Crystal	Space group	Method	Density [g/cm^3]	Energy above the convex hull of competing phases [meV/atom]	Crystal binding energy relative to isolated atoms [eV atom⁻¹]
FeAlO2(OH)2	Fdd2	r2SCAN+rVV10	4.09	51	5.06